{"compound": "α-cristobalite SiO2(101) with 4.9 single silanols per nm²", "system": "band of the Hf-O stretch of O bonded to Ga and Hf (mixed with the Ga-O stretch of O bonded to Ga and Hf; one mode per cell) at the reacting site after the step Ga-O-H* + HfCl4 → Ga-O-HfCl3* + HCl (earlier: GaMe3 binds at O-H and loses Me as CH4, then H2O replaces the grafted group's Me with OH, releasing CH4 (twice)), 1.6 nm² cell", "method": "rev-vdW-DF2", "remark": "such values missed their lab check in r2SCAN+rVV10; the product may have lower forms", "vibrational frequency in the harmonic approximation [cm-1]": 900}